{"compound": "CdZnSn2O6", "space_group": "R3", "method": "DFT-r2SCAN", "effective mass of electrons [m_e]": 0.21}
{"compound": "InGaSeTe", "space_group": "R3m, no. 160", "method": "PBE+D3", "effective mass of electrons [m_e]": 0.07}